Calculated properties

compound, space group, system, method, remark, result
LaRuGe, "P4/nmm, No. 129", geometry optimized at the r²SCAN level, DFT (r2SCAN), -, "a-axis ρ₀λ figure of merit in the constant-mean-free-path approximation 17.7 ×10⁻¹⁶ Ω m²; ρ₀λ product along c (constant mean free path approximation) 13.5 ×10⁻¹⁶ Ω m²; resistivity × mean free path (constant MFP, based on direction-averaged conductivity) 16.0 ×10⁻¹⁶ Ω m²"
YCoGe2, "Cmcm, No. 63", "at the r2SCAN equilibrium geometry, lattice constants ordered c < a < b", DFT (r2SCAN), -, "a-axis ρ₀λ figure of merit in the constant-mean-free-path approximation 11.6 ×10⁻¹⁶ Ω m²; (ρ₀λ)_b, constant mean free path 36.3 ×10⁻¹⁶ Ω m²; ρ₀λ product along c (constant mean free path approximation) 9.30 ×10⁻¹⁶ Ω m²; resistivity × mean free path (constant MFP, based on direction-averaged conductivity) 13.5 ×10⁻¹⁶ Ω m²"
LaPdCd, P-62m, r2SCAN structure, DFT (r2SCAN), -, "a-axis ρ₀λ figure of merit in the constant-mean-free-path approximation 23.5 ×10⁻¹⁶ Ω m²; ρ₀λ product along c (constant mean free path approximation) 12.1 ×10⁻¹⁶ Ω m²; resistivity × mean free path (constant MFP, based on direction-averaged conductivity) 17.9 ×10⁻¹⁶ Ω m²"
Zr3O, "R32, No. 155", geometry optimized at the r²SCAN level, LAK, -, "a-axis ρ₀λ figure of merit in the constant-mean-free-path approximation 62.3 ×10⁻¹⁶ Ω m²; ρ₀λ product along c (constant mean free path approximation) 29.2 ×10⁻¹⁶ Ω m²; resistivity × mean free path (constant MFP, based on direction-averaged conductivity) 45.2 ×10⁻¹⁶ Ω m²"
epsilon-NiIn, -, geometry optimized at the r²SCAN level, hybrid DFT (HSE06), -, "a-axis ρ₀λ figure of merit in the constant-mean-free-path approximation 33.3 ×10⁻¹⁶ Ω m²; ρ₀λ product along c (constant mean free path approximation) 6.15 ×10⁻¹⁶ Ω m²; resistivity × mean free path (constant MFP, based on direction-averaged conductivity) 13.5 ×10⁻¹⁶ Ω m²"
B2 LiTl, -, geometry optimized at the r²SCAN level, hybrid DFT (HSE06), -, "ρ₀ × λ, isotropic constant electron mean free path 8.73 ×10⁻¹⁶ Ω m²"
Zr5Sn3P, "P6_3/mcm, No. 193", geometry optimized at the r²SCAN level, LAK, -, "a-axis ρ₀λ figure of merit in the constant-mean-free-path approximation 31.6 ×10⁻¹⁶ Ω m²; ρ₀λ product along c (constant mean free path approximation) 17.7 ×10⁻¹⁶ Ω m²; resistivity × mean free path (constant MFP, based on direction-averaged conductivity) 25.0 ×10⁻¹⁶ Ω m²"
La3B2N4, "Immm, No. 71", "r2SCAN-relaxed structure, a < b < c", r2SCAN with spin–orbit coupling, -, "a-axis ρ₀λ figure of merit in the constant-mean-free-path approximation 32.8 ×10⁻¹⁶ Ω m²; (ρ₀λ)_b, constant mean free path 42.7 ×10⁻¹⁶ Ω m²; ρ₀λ product along c (constant mean free path approximation) 76.3 ×10⁻¹⁶ Ω m²; resistivity × mean free path (constant MFP, based on direction-averaged conductivity) 44.8 ×10⁻¹⁶ Ω m²"
NiP, Pbca, "r2SCAN structure, axes a < c < b", LAK, -, "a-axis ρ₀λ figure of merit in the constant-mean-free-path approximation 30.6 ×10⁻¹⁶ Ω m²; (ρ₀λ)_b, constant mean free path 25.6 ×10⁻¹⁶ Ω m²; ρ₀λ product along c (constant mean free path approximation) 31.9 ×10⁻¹⁶ Ω m²; resistivity × mean free path (constant MFP, based on direction-averaged conductivity) 29.1 ×10⁻¹⁶ Ω m²"
AuCu3-type YIn3, -, -, DFT (r2SCAN), not checked against measurements, "ρ₀ × λ, isotropic constant electron mean free path 11.3 ×10⁻¹⁶ Ω m²"
TaCr2, "P6_3/mmc, No. 194", geometry optimized at the r²SCAN level, DFT-PBEsol, -, "a-axis ρ₀λ figure of merit in the constant-mean-free-path approximation 15.8 ×10⁻¹⁶ Ω m²; ρ₀λ product along c (constant mean free path approximation) 10.5 ×10⁻¹⁶ Ω m²; resistivity × mean free path (constant MFP, based on direction-averaged conductivity) 13.5 ×10⁻¹⁶ Ω m²"
NbPd2, "Immm, No. 71", -, hybrid DFT (HSE06), not checked against measurements, "a-axis ρ₀λ figure of merit in the constant-mean-free-path approximation 6.38 ×10⁻¹⁶ Ω m²; (ρ₀λ)_b, constant mean free path 8.31 ×10⁻¹⁶ Ω m²; ρ₀λ product along c (constant mean free path approximation) 15.4 ×10⁻¹⁶ Ω m²; ρλ averaged over directions at constant λ 8.77 ×10⁻¹⁶ Ω m²"
Ir2Si, "Pnma, No. 62", "relaxed using the r2SCAN functional, b the shortest axis and c the longest", DFT (r2SCAN), -, "a-axis ρ₀λ figure of merit in the constant-mean-free-path approximation 15.4 ×10⁻¹⁶ Ω m²; (ρ₀λ)_b, constant mean free path 15.9 ×10⁻¹⁶ Ω m²; ρ₀λ product along c (constant mean free path approximation) 22.5 ×10⁻¹⁶ Ω m²; resistivity × mean free path (constant MFP, based on direction-averaged conductivity) 17.4 ×10⁻¹⁶ Ω m²"
YNi2P2, "I4/mmm, No. 139", geometry optimized at the r²SCAN level, LAK, -, "a-axis ρ₀λ figure of merit in the constant-mean-free-path approximation 17.6 ×10⁻¹⁶ Ω m²; ρ₀λ product along c (constant mean free path approximation) 13.0 ×10⁻¹⁶ Ω m²; resistivity × mean free path (constant MFP, based on direction-averaged conductivity) 15.7 ×10⁻¹⁶ Ω m²"
InTaS2, "P-6m2, No. 187", geometry optimized at the r²SCAN level, LAK, -, "a-axis ρ₀λ figure of merit in the constant-mean-free-path approximation 16.8 ×10⁻¹⁶ Ω m²; ρ₀λ product along c (constant mean free path approximation) 39.2 ×10⁻¹⁶ Ω m²; resistivity × mean free path (constant MFP, based on direction-averaged conductivity) 20.7 ×10⁻¹⁶ Ω m²"
ZrPtSi, "Pnma, No. 62", "relaxed using the r2SCAN functional, b the shortest axis and c the longest", DFT (r2SCAN), -, "a-axis ρ₀λ figure of merit in the constant-mean-free-path approximation 176 ×10⁻¹⁶ Ω m²; (ρ₀λ)_b, constant mean free path 101 ×10⁻¹⁶ Ω m²; ρ₀λ product along c (constant mean free path approximation) 152 ×10⁻¹⁶ Ω m²; resistivity × mean free path (constant MFP, based on direction-averaged conductivity) 136 ×10⁻¹⁶ Ω m²"
YPt2Sn, "P6_3/mmc, No. 194", geometry optimized at the r²SCAN level, DFT-PBEsol, -, "a-axis ρ₀λ figure of merit in the constant-mean-free-path approximation 11.9 ×10⁻¹⁶ Ω m²; ρ₀λ product along c (constant mean free path approximation) 25.0 ×10⁻¹⁶ Ω m²; resistivity × mean free path (constant MFP, based on direction-averaged conductivity) 14.4 ×10⁻¹⁶ Ω m²"
LaPt2B2C, "I4/mmm, No. 139", geometry optimized at the r²SCAN level, DFT (r2SCAN), -, "a-axis ρ₀λ figure of merit in the constant-mean-free-path approximation 14.1 ×10⁻¹⁶ Ω m²; ρ₀λ product along c (constant mean free path approximation) 11.0 ×10⁻¹⁶ Ω m²; resistivity × mean free path (constant MFP, based on direction-averaged conductivity) 12.9 ×10⁻¹⁶ Ω m²"
La3GaBr3, "Pm-3m, No. 221", geometry optimized at the r²SCAN level, DFT (r2SCAN), "without dispersion, so weakly bound layers or chains may lie too far apart", "ρ₀ × λ, isotropic constant electron mean free path 47.2 ×10⁻¹⁶ Ω m²"
BaMo3Se3, "P6_3/m, No. 176", geometry optimized at the r²SCAN level, DFT-PBEsol, -, "a-axis ρ₀λ figure of merit in the constant-mean-free-path approximation 75.2 ×10⁻¹⁶ Ω m²; ρ₀λ product along c (constant mean free path approximation) 14.5 ×10⁻¹⁶ Ω m²; resistivity × mean free path (constant MFP, based on direction-averaged conductivity) 31.4 ×10⁻¹⁶ Ω m²"
LaMgGa, P-62m, r2SCAN structure, DFT-PBEsol, -, "a-axis ρ₀λ figure of merit in the constant-mean-free-path approximation 121 ×10⁻¹⁶ Ω m²; ρ₀λ product along c (constant mean free path approximation) 64.7 ×10⁻¹⁶ Ω m²; resistivity × mean free path (constant MFP, based on direction-averaged conductivity) 93.7 ×10⁻¹⁶ Ω m²"
Cu9S5, R-3m, r2SCAN structure, DFT (r2SCAN), -, "a-axis ρ₀λ figure of merit in the constant-mean-free-path approximation 24.0 ×10⁻¹⁶ Ω m²; ρ₀λ product along c (constant mean free path approximation) 67.1 ×10⁻¹⁶ Ω m²; resistivity × mean free path (constant MFP, based on direction-averaged conductivity) 30.5 ×10⁻¹⁶ Ω m²"
YPdIn, "P-62m, No. 189", geometry optimized at the r²SCAN level, hybrid DFT (HSE06), -, "a-axis ρ₀λ figure of merit in the constant-mean-free-path approximation 25.9 ×10⁻¹⁶ Ω m²; ρ₀λ product along c (constant mean free path approximation) 9.85 ×10⁻¹⁶ Ω m²; resistivity × mean free path (constant MFP, based on direction-averaged conductivity) 16.8 ×10⁻¹⁶ Ω m²"
LaMg2Pd, Cmcm, "r2SCAN structure, axes a < c < b", hybrid DFT (HSE06), -, "a-axis ρ₀λ figure of merit in the constant-mean-free-path approximation 14.6 ×10⁻¹⁶ Ω m²; (ρ₀λ)_b, constant mean free path 42.5 ×10⁻¹⁶ Ω m²; ρ₀λ product along c (constant mean free path approximation) 22.3 ×10⁻¹⁶ Ω m²; resistivity × mean free path (constant MFP, based on direction-averaged conductivity) 21.9 ×10⁻¹⁶ Ω m²"